4H-SiC [P63mc], interstitial W | r2SCAN with HSE06 band edges (remark: a lower state may be missing) | lowest stable charge 0.00 e